DFT results

Within PBEsol, Zr2Si (I4/mcm) (+1.6% isotropic strain within the (001) plane) is found to have a DOS within ~0.2 eV of E_F of 0.484 states/eV per atom, a ΔE vs. the undeformed cell of 7.660 meV/atom and a half-trace of the in-plane stress tensor (compression negative) of 4.096 GPa.
B1 VC (shear strain of +3.38% between the [110] and [001] directions) was studied in TASK, where its DOS within ~0.2 eV of E_F equals 0.504 states/eV per atom and its Fermi-surface average of v_F equals 5.191 10⁵ m/s.
Ti2TaSn (Cmcm) was studied in optB88-vdW, where its DOS within ~0.2 eV of E_F equals 0.901 states/eV per atom.
Within HSE12s+SOC, TiSi2 (Cmcm) (using the ZrSi2 cell parameters) is found to have a DOS within ~0.2 eV of E_F of 0.242 states/eV per atom.